Computed values

crystal, system, theory, remark, EFS − EIS [eV]
oxygen vacancy (V_O) in the vicinity of the SiO2/Si(001) interface, "0.0 Å into the Si from interface 1, total charge 0, reaction: Si-Si + NH3 → Si-NH2 + H-Si", DFT-HSE06, one path at one site in one model; the bonds that change differ from those named; may include a change elsewhere in the stack; not checked against measurements, 0.58
Ge DB backed by three Ge atoms near the Ge(001)/HfO2 interface, "0.7 Å into the Ge from interface 2, the lower (001) face of Ge against HfO2, total charge 0, reaction: Ge-H + HF → Ge-F + H2", RPBE, one path at one site in one model; an end point may not be fully relaxed; the path dips below its start; not checked against measurements, 0.25
"C adatom dangling bond above a second-layer C, backed by three Si, near the SiO2/4H-SiC interface on the polar faces", "0.5 Å into the amorphous SiO2 from interface 1, the Si face, (0001), of 4H-SiC against SiO2, total charge 0, reaction: C• + HF → C-F + H", HISS, "one path at one site in one model; the released atom ends up bonded, not free; an end point may not be fully relaxed; the path dips below its start; not checked against measurements", -0.58
oxygen vacancy (V_O) close to the interface of ZnO(11-20) with amorphous Al2O3, "2.3 Å into the ZnO from interface 1, total charge 0, reaction: the O vacancy + H2 → 2 H on its cations", DFT-HSE06, one path at one site in one model; not checked against measurements, -1.19
Si DB with Si_2O backbonding near the Al2O3/Si(001) interface, "0.6 Å into the Si from interface 2, the lower (001) face of Si against Al2O3, total charge 0, reaction: Si• + HCl → Si-Cl + H", DFT-r2SCAN, "one path at one site in one model; the released atom ends up bonded, not free; an end point may not be fully relaxed; the path dips below its start; the path dips below its end; not checked against measurements", -1.21
N(Si)2(Ga) dangling-bond defect near the interfaces of Si3N4 with the polar faces of Al0.25Ga0.75N, "1.4 Å into the amorphous Si3N4 from interface 1, the metal face, (0001), of Al0.25Ga0.75N against Si3N4, total charge 0, reaction: N-H + H′2 → N-H′ + HH′", RPBE, one path at one site in one model; not checked against measurements, 0.00
"O vacancy near the SiO2/Si0.75Ge0.25(001) interface, with Si0.75Ge0.25 strained to Si", "0.9 Å into the Si0.75Ge0.25 from interface 1, total charge 0, reaction: Si-Si + HCl → Si-Cl + H-Si", DFT-r2SCAN, one path at one site in one model; an end point may not be fully relaxed; not checked against measurements, -1.15
regular Si-O bond near the interface of Si4O5N2 on Si(001), "1.4 Å into the amorphous Si4O5N2 from interface 1, total charge 0, reaction: among the atoms of Si-O + HF, a step that breaks F-H and forms Si-F and O-H", DFT-r2SCAN, one path at one site in one model; not checked against measurements, 0.49
a regular Ge-O bond near the interface of GeO2 on Ge(001), "1.4 Å into the amorphous GeO2 from interface 1, total charge 0, reaction: among the atoms of Ge-O + H2O, a step that breaks Ge-O and O-H and forms Ge-O and O-H", DFT-r2SCAN, one path at one site in one model; not checked against measurements, 0.26
Ga3≡As• dangling bond near the HfO2/GaAs(110) interface, "1.2 Å into the GaAs from interface 2, the lower (110) face of GaAs against HfO2, total charge 0, reaction: As• + H2O → As-OH + H", r2SCAN+rVV10, "one path at one site in one model; the released atom ends up bonded, not free; an end point may not be fully relaxed; the end is hardly a minimum; the path dips below its start; not checked against measurements", 2.02
"near-interfacial V_O in model 2 of an amorphous SiO2/InGaZnO4 bilayer, both layers amorphous", "1.8 Å into the amorphous SiO2 from interface 1, total charge 0, reaction: among the atoms of Si-Si + NH3, a step that breaks Si-H and N-H and forms Si-H and N-H", DFT-r2SCAN, "one path at one site in one model; only one step of a longer route, starting from an intermediate; not checked against measurements", 0.00